| Crystal | Space group | Functional | Bulk modulus [GPa] |
|---|---|---|---|
| orthorhombic MgRhGe₂ | Cmcm, orthorhombic | r²SCAN | 108 |
| C17H12FNO | P-1 | r²SCAN+rVV10 | 12 |
| Rb₂Fe(SO₄)₂·6H₂O Tutton salt | - | r²SCAN+U | 26 |
| trigonal cesium nitrite | P3₁21, trigonal | r²SCAN | 18 |
| hexagonal Sc₆CoAl₂ | P6̄2m, hexagonal | r²SCAN | 74 |
| La3Au4Sn2 | C2/m | r²SCAN | 78 |
| monoclinic YMg₃Pd | P2₁/m, monoclinic | r²SCAN | 54 |
| orthorhombic ZrAgAl | Cmcm, orthorhombic | r²SCAN | 111 |